DFT results

Compound; Case; Functional; Remark; log10 of the rate constant of the forward reaction in s⁻¹ at 200 °C; log10 of the rate constant of the forward reaction in s⁻¹ at 300 °C; log10 of the rate constant of the forward reaction in s⁻¹ at 400 °C; Base-10 logarithm of the per-site reverse rate constant in s⁻¹ at 300 °C and unit coverages
CCCHCHCCHO(a) → CCCHCHCCO(a) + H(a) on the Mo(111) facet; -; harmonic transition-state theory on rev-vdW-DF2; this method missed its lab check on barriers; 11.0; 11.4; 11.7; 4.9
scission of surface-bound CH2CH into surface-bound CH2 and CH on Ru(10-15); -; harmonic transition-state theory on r2SCAN+rVV10//rev-vdW-DF2; the same calculation in rev-vdW-DF2 missed its lab check on barriers; 1.1; 3.3; 4.8; -1.3
cyclo[CH2CH2CH2CH2CH]* + * → cyclo[CH2CH2CH2CHCH]* + H* over Rh(111); -; harmonic transition-state theory on r2SCAN+rVV10//rev-vdW-DF2; "the same calculation in rev-vdW-DF2 missed its lab check on barriers; the saddle is mainly another motion than the bond's breaking; the slab's lower magnetic state isn't used"; 10.5; 10.9; 11.1; 5.2
HCOOH* → CHOH* + O* on Ir(111) precovered with 11.6 F/nm²; 1.03 nm² of surface per periodic cell; harmonic transition-state theory on r2SCAN+rVV10//rev-vdW-DF2; the same calculation in rev-vdW-DF2 missed its lab check on clean surfaces' barriers; -7.3; -3.9; -1.4; -0.3